First-principles data

At the r²SCAN level, Y2TiMnSi2 [P-4m2] shows an electrons per atom (filled shells, Y 4d) of 2.1, a band centre from the Fermi level (filled shells, Y 4d) of -2.05 eV, an electrons per atom (filled shells, Ti 3d) of 2.9, a band centre from the Fermi level (filled shells, Ti 3d) of -1.65 eV, an electrons per atom (filled shells, Mn 3d) of 5.6 and a band centre from the Fermi level (filled shells, Mn 3d) of -2.67 eV.
According to r²SCAN+rVV10, Ag2MgGeSe4 [I-4] has a rms displacement at 298 K (Ag, c) of 0.204 Å, a rms displacement at 298 K (Ag, perpendicular to c) of 0.215 Å, a rms displacement at 298 K (Mg, c) of 0.140 Å, a rms displacement at 298 K (Mg, perpendicular to c) of 0.150 Å, a rms displacement at 298 K (Ge, c) of 0.114 Å and a rms displacement at 298 K (Ge, perpendicular to c) of 0.115 Å.
At the r²SCAN + spin-orbit coupling level, AuAlS2 [P63/mmc] shows a undoped Seebeck coefficient (900 K) of -573 μV/K.
According to r²SCAN, the 193Ir Mössbauer effect in Cr3IrB3 [Cmcm] has a quadrupole splitting (Ir) of 4.43 mm/s, a field gradient Vzz (Ir) of 27.0 ×10²¹ V/m² and a field gradient's asymmetry (Ir) of 0.63.
According to r²SCAN, HfVGa [Imma] has a Curie temperature of 682 K, a mean field temperature of 1080 K, a Curie Weiss temperature of -170 K, a magnon bandwidth of 659 meV, a spin wave stiffness of 3810 meV Å² and an exchange stiffness of 8.5 pJ/m.
According to r²SCAN+rVV10, Rb3AcNp2Te6 [C2/m] has a mean Bader charge (Rb) of 0.78 e, a mean Bader charge (Ac) of 1.91 e, a mean Bader charge (Np) of 1.70 e and a mean Bader charge (Te) of -1.28 e.
According to r²SCAN, CaRu3B2 [P6/mmm] has a shear modulus of 77.5 GPa, a Young's modulus of 207 GPa and a universal anisotropy index of 0.76.
According to r²SCAN with HSE06 band edges, chlorine replacing oxygen (ClO) in HfNb3O6 [R-3] (18f site at (0.02, 0.2, 0.67), most favorable growth conditions for the defect) has a formation energy with Fermi level at valence band top (charge +1) of 0.53 eV.
At the r²SCAN + spin-orbit coupling level, Zr2FeIr [P4/mmm] shows a magnetic anisotropy constant of -0.85 MJ/m³ and a magnetic anisotropy energy of -0.36 meV per magnetic atom.
At the r²SCAN + spin-orbit coupling level, conduction-band electrons in anti-K2NiF4-type Ba4As2O (remark: The undoped crystal's own electrons and holes change the coefficient by 10 μV/K or more up to 10¹⁸ per cm³ at 900 K, and the second set's often at heavier doping and lower temperature too. Those values hang on the gap, and on giving electrons and holes the same relaxation time. r2SCAN usually makes a gap too narrow. HSE06 gives these bands a gap of 1.13 eV) shows a highest power factor over relaxation time (with a coefficient of at least 100 microvolt per K, 600 K) of 6.8 ×10¹⁰ W/(m K² s).
At the r²SCAN+rVV10 level, HgZn2In2Cl6 [P-1] shows a field gradient Vzz (Hg) of -10.5 ×10²¹ V/m², a field gradient's asymmetry (Hg) of 0.31, a quadrupole coupling size (Hg) of 98.3 MHz and a highest NQR line (Hg) of 49.9 MHz.
According to r²SCAN, eulytite-type bismuth germanate has a hole polaron mass of 8.6 m_e.
At the r²SCAN level, the 197Au Mössbauer effect in Sr4AgAuN [Cmcm] shows a quadrupole splitting (Au) of 0.77 mm/s, a field gradient Vzz (Au) of 7.15 ×10²¹ V/m² and a field gradient's asymmetry (Au) of 0.22.
At the r²SCAN+rVV10 shifted to the HSE06 gap level, Cs2Np2ZrSe6 [C2/m] shows a refractive index at 589 nm of 2.04.
According to r²SCAN + spin-orbit coupling, Cr3Ni12Ga [P4/mmm] has a magnetic anisotropy constant of 0.054 MJ/m³ and a magnetic anisotropy energy of 0.020 meV per magnetic atom.
According to r²SCAN, AgIn6Ga2 [C2/m] has an energy above hull of 83 meV/atom.
At the r²SCAN with HSE06 band edges level, the oxygen vacancy (VO) in NaLi3SiO4 [I4_1/a] (Wyck. 16f, x/a = 0.1, y/b = 0.41, z/c = 0.45) (remark: further charges may be stable) shows a transition level above valence band (+2/0) of 3.56 eV and a transition level below conduction band (+2/0) of 2.91 eV.
According to HSE06 + spin-orbit coupling, hole carriers in LaMgB3O7 [Cmme] has a highest power factor over relaxation time (300 K) of 14 ×10¹⁰ W/(m K² s), a highest power factor over relaxation time (600 K) of 24 ×10¹⁰ W/(m K² s) and a highest power factor over relaxation time (900 K) of 28 ×10¹⁰ W/(m K² s).
At the HSE level, MgAlF6 [Fm-3m] shows a sizes of the largest moments within atomic spheres (F) of 0.17 μB.
At the r²SCAN level, AgIrCl2F4 [C2/m] shows a field gradient Vzz (Ag) of 3.70 ×10²¹ V/m², a field gradient's asymmetry (Ag) of 0.77, a field gradient Vzz (Ir) of -23.5 ×10²¹ V/m², a field gradient's asymmetry (Ir) of 0.48, a quadrupole coupling size (Ir) of 464 MHz and a highest NQR line (Ir) of 241 MHz.
According to r²SCAN+rVV10, CsYb3Se4 [P6_3/mmc] has a field gradient Vzz (Cs) of -16.7 ×10²¹ V/m², a field gradient's asymmetry (Cs) of 0.00, a quadrupole coupling size (Cs) of 1.38 MHz and a highest NQR line (Cs) of 0.296 MHz.
At the r²SCAN level, SrYAl3O7 [Cmm2] (remark: signs depend on the cell's orientation) shows an ions' part of the Pockels coefficient (r42) of -0.01 pm/V.
At the r²SCAN level, Ba2LaRh9 [R-3m] shows an energy above hull of 49 meV/atom.
According to r²SCAN, amorphous iron-tantalum-gallium-boron (55 at.% Fe, 15 at.% Ta, 7 at.% Ga and 23 at.% B) (remark: a learned potential made the glass; the density missed its lab check) has a Young's modulus of 152.032 GPa, a mean coordination by solid-angle shells of 11.790 and a mean bond length by solid-angle shells of 2.528 Å.
According to HSE, Y6IO12 [R-3] has a calculated least direct gap of 1.36 eV and a calculated band gap with spin-orbit coupling of 1.34 eV.
At the r²SCAN level, Zr3Pd2Pt [P2_1/m] shows a field gradient Vzz (Pt) of 25.1 ×10²¹ V/m² and a field gradient's asymmetry (Pt) of 0.23.
According to r²SCAN, BaFe(PO4)2 [C2/m] has a spin wave stiffness of 70 meV Å² and an exchange stiffness of 0.70 pJ/m.
According to r²SCAN, Hf2ZrIrAg2Al3 [Amm2] has a field gradient's asymmetry (Hf) of 0.42.
According to r²SCAN+rVV10, the CaHCl(001) [P4/nmm]/ZnGa2O4(100) [Fd-3m] interface has a work of separation of 0.37 J/m² and an interface dipole of -0.93 eV.
According to r²SCAN, the 197Au Mössbauer effect in Y3AuAl3Sn2 [P-62m] has a quadrupole splitting (Au) of -0.81 mm/s, a field gradient Vzz (Au) of -7.62 ×10²¹ V/m² and a field gradient's asymmetry (Au) of 0.00.
According to r²SCAN+rVV10, YInSe3 [R3m] has a rms displacement at 298 K (Y, c) of 0.118 Å, a rms displacement at 298 K (Y, perpendicular to c) of 0.091 Å, a rms displacement at 298 K (In, c) of 0.115 Å, a rms displacement at 298 K (In, perpendicular to c) of 0.113 Å, a rms displacement at 298 K (Se, c) of 0.111 Å and a rms displacement at 298 K (Se, perpendicular to c) of 0.105 Å.
According to r²SCAN + spin-orbit coupling, perovskite barium zirconium sulfide (remark: The undoped crystal's own electrons and holes change the coefficient by 10 μV/K or more up to 10¹⁸ per cm³ at 900 K, and the second set's often at heavier doping and lower temperature too. Those values hang on the gap, and on giving electrons and holes the same relaxation time. r2SCAN usually makes a gap too narrow. HSE06 gives these bands a gap of 1.75 eV) has a undoped conductivity over relaxation time (600 K) of 3.7e-05 ×10¹⁸ per Ω m s.